Simulation summary

- Co$_{6}$FePd$_{2}$ (space group C2/m, no. 12): SCAN+rVV10 density of states within about 0.4 eV of the Fermi level 0.767 states/eV per atom, spin polarisation near the Fermi level -65.78 %, largest spin moment on one atom 3.071 μB
- AlNiRuTi (space group F$\bar{4}$3m, no. 216), neutral Al antisite on the Ni site (Al$_{Ni}$), 32-atom cell: r2SCAN density of states within about 0.4 eV of the Fermi level 0.650 states/eV per atom
- IrSn2 (space group Fm-3m), Mg substituting for Sn, 1 in 16: HSEsol density of states within about 0.4 eV of the Fermi level 0.386 states/eV per atom
- MnFe5PtPd (space group Amm2): r2SCAN density of states within about 0.4 eV of the Fermi level 0.621 states/eV per atom, spin polarisation near the Fermi level -54.77 %, largest spin moment on one atom 3.824 μB